isolated Co adatom at a close-packed step edge of Cu(100)
functional: r2SCAN+rVV10
remark: this method missed its lab check on barriers
hopping barrier on the upper terrace: 0.630 eV
hopping barrier along the step's foot: 0.385 eV
barrier for descending the step by a hop, from its upper edge: 0.998 eV
Ehrlich-Schwoebel barrier by a hop (descent saddle less terrace saddle): 0.454 eV
barrier for descending the step by exchange, from its upper edge: 0.581 eV
Ehrlich-Schwoebel barrier by exchange (descent saddle less terrace saddle): 0.037 eV